First-principles data

When RhTeI in C2/m is calculated with HSE06, the computed band gap is 1.08 eV. When KLiMoO4 in Cc is calculated with an optimally tuned hybrid with spin-orbit coupling, the computed band gap is 7.79 eV. We ran HSE06 on CoAs2 in P21/c and found that its computed band gap is 0.27 eV. When it is measured, the band gap is 0.35 eV (thermal gap, approximate). We ran r2SCAN on BaNi2PtO6 in P312 and found that its computed band gap is 0.85 eV.